{"compound": "Ti₃Sn₂O₁₀", "space_group": "Cmm2, no. 35", "method": "r2SCAN shifted to the HSE06 gap", "onset of direct absorption at 1 per μm [eV]": 4.09, "computed onset above band gap [eV]": 0.69, "onset of direct absorption at 10 per μm [eV]": 4.55, "direct absorption at 589 nm [per μm]": 0.00, "efficiency of an ideal solar cell 0.5 μm thick by direct absorption [%]": 0.1}
{"compound": "C7H8ClNO3S", "space_group": "Cc", "method": "r2SCAN+rVV10 shifted to the HSE06 gap", "onset of direct absorption at 1 per μm [eV]": 5.16, "computed onset above band gap [eV]": 0.05, "onset of direct absorption at 10 per μm [eV]": 5.20, "direct absorption at 589 nm [per μm]": 0.00, "efficiency of an ideal solar cell 0.5 μm thick by direct absorption [%]": 0.0}
{"compound": "Na₅LiBr₆", "space_group": "C2/m, no. 12", "method": "r2SCAN+rVV10 shifted to the HSE06 gap", "onset of direct absorption at 1 per μm [eV]": 5.58, "computed onset above band gap [eV]": 0.02, "onset of direct absorption at 10 per μm [eV]": 6.31, "direct absorption at 589 nm [per μm]": 0.00, "efficiency of an ideal solar cell 0.5 μm thick by direct absorption [%]": 0.0}
{"compound": "AgTaP₂O₆(P₂O₇)", "space_group": "P2₁2₁2₁, no. 19", "method": "r2SCAN shifted to the HSE06 gap", "onset of direct absorption at 1 per μm [eV]": 3.74, "computed onset above band gap [eV]": 0.05, "onset of direct absorption at 10 per μm [eV]": 5.92, "direct absorption at 589 nm [per μm]": 0.00, "efficiency of an ideal solar cell 0.5 μm thick by direct absorption [%]": 0.4}
{"compound": "BiNF3", "space_group": "C2/c", "method": "r2SCAN shifted to the HSE06 gap", "onset of direct absorption at 1 per μm [eV]": 6.64, "computed onset above band gap [eV]": 0.08, "onset of direct absorption at 10 per μm [eV]": 6.80, "direct absorption at 589 nm [per μm]": 0.00, "efficiency of an ideal solar cell 0.5 μm thick by direct absorption [%]": 0.0}
{"compound": "Rb₂NaBr₃", "space_group": "C2/c, no. 15", "method": "r2SCAN+rVV10 shifted to the HSE06 gap", "onset of direct absorption at 1 per μm [eV]": 5.35, "computed onset above band gap [eV]": 0.07, "onset of direct absorption at 10 per μm [eV]": 6.18, "direct absorption at 589 nm [per μm]": 0.00, "efficiency of an ideal solar cell 0.5 μm thick by direct absorption [%]": 0.0}
{"compound": "Pb2ZnSi2O7", "space_group": "P-421m", "method": "r2SCAN shifted to the HSE06 gap", "onset of direct absorption at 1 per μm [eV]": 4.73, "computed onset above band gap [eV]": 0.56, "onset of direct absorption at 10 per μm [eV]": 5.46, "direct absorption at 589 nm [per μm]": 0.00, "efficiency of an ideal solar cell 0.5 μm thick by direct absorption [%]": 0.0}
{"compound": "Cs₃PaS₈", "space_group": "I4̄2m, no. 121", "method": "r2SCAN+rVV10 shifted to the HSE06 gap", "onset of direct absorption at 1 per μm [eV]": 2.85, "computed onset above band gap [eV]": 0.10, "onset of direct absorption at 10 per μm [eV]": 2.95, "direct absorption at 589 nm [per μm]": 0.00, "efficiency of an ideal solar cell 0.5 μm thick by direct absorption [%]": 6.2}